formula	symmetry	case	functional	result
SiSn	Amm2	(010) surface, 16.9 Å film, hydrogen-capped	LDA	VBM depth below vacuum 4.47 eV
SnGeSTe	R3m	(11-20) surface, 8.2 Å film	HSE06	calculated band gap 1.10 eV
YSc2InN4	#119	-	PBEsol	unit-cell parameter a 4.626 Å; cell parameter along the c axis 9.233 Å; ρ 5.878 g/cm^3; ⟨d_NN⟩ 2.237 Å; smallest interatomic separation 2.195 Å
ZrWN2	#174	-	MACE-MPA-0 (machine-learned potential)	C44 87.61 GPa; Poisson's ratio from the Hill-averaged bulk and shear moduli 0.395; longitudinal wave velocity of the polycrystalline aggregate 5.467 km s⁻¹; shear sound speed (polycrystalline) 2.275 km s⁻¹; θ_D^el 338.5 K
SnSi5N8	Pm	neutral N vacancy (site 4 of 8), 28-atom cell	HSE03	calculated E_gap (HOMO-LUMO) 0.000 eV
δ3-molybdenum mononitride	-	O dopant on a N site (site 2 of 2), 1 out of 16	PBEsol	N(E) within ~0.4 eV of E_F 0.383 states/eV per atom
NbW4	#166	(0001)-oriented surface, t_film = 4.6 Å	PBE	surface energy σ 3.28 J/m²
HfZrSn2S8	#6	-	PET-OMAD-S+D3(BJ) (machine-learned potential)	enthalpy of formation -1.12 eV atom⁻¹
ordered In0.6Ga0.4As	#8	(11-20)-oriented surface, t_film = 4.2 Å	MACE-MPA-0 (machine-learned potential)	surface energy σ 0.41 J/m²
ScTaFe3Pt3	#115	neutral Fe vacancy (next to 4 Fe, 4 Pt and 4 Ta), biaxial ε_∥ = -1% on (001), 32 atoms/cell	PBE	N(E) within ~0.4 eV of E_F 0.668 states/eV per atom; spin polarisation in the vicinity of the Fermi level -73.56 %; net spin magnetic moment per cell 20.51 Bohr magnetons; largest atomic spin magnetic moment 2.311 Bohr magnetons
ZrTiNbN3	Imm2	(010) surface, 6.6 Å film	PBE	N(E) within ~0.2 eV of E_F 0.398 states/eV per atom
calcium diantimonide	-	thin (010)-oriented layer, approximately 9 Å thick, with Ba on the outermost Ca sites	HSE06+D3(BJ)	calculated band gap 0.00 eV